monolayer PtSSe on monolayer SnS2, Se-Pt-S from the bottom, in AbC CbA stacking, stacking listed bottom to top, anions in uppercase, layers strained to a common in-plane lattice constant | DFT-LDA (remark: not checked against measurements) | energy relative to AbC AcB stacking 78.60 meV per unit cell | interlayer spacing between the facing atomic planes 3.616 Å | electrostatic potential step (vacuum above minus below) -712.4 mV
AbC CbA-stacked bilayer MgBr2 with antiparallel layer orientation, stacking listed bottom to top, anions in uppercase | optB86b-vdW (remark: not checked against measurements; sensitive to the choice of valence shells) | energy relative to AbC AcB stacking 55.48 meV per unit cell | interlayer spacing between the facing atomic planes 3.810 Å